DFT results

Crystal	Symmetry	Case	Method	Remark	Result
Cu2C3S3	P-1	Pd substituting for Cu (site 3 of 3), 1 in 8	HSE06	doubtful: it relaxed to a cell whose proportions differ from the given one's by over 8%	energy of substitution -0.3 eV
BaSrCuGe	R3m	(112̄0) facet, film 4.3 angstroms in thickness	r²SCAN	-	surface energy per unit area 0.6 J/m2
Au3Al2	Pnma	(100) surface, 17.9 Å film	HSE06	-	calculated bandgap energy 0.0 eV
IrCo3Ni2	P3m1	(11-20) surface, 6.4 Å film	LDA	-	vacuum work function 4.6 eV